crystal & symmetry & method & result \\
\hline
GeOsTa & Pnma, No. 62 & r²SCAN & mass per unit volume 15.85 g/cm3; atomization energy per atom 6.89 eV per atom; density of states at the Fermi level 0.58 per eV per atom \\
CaNaSb & F$\bar{4}$3m, No. 216 & r²SCAN & mass per unit volume 3.08 g/cm3; energy relative to competing phases 7 meV/atom; atomization energy per atom 2.86 eV per atom \\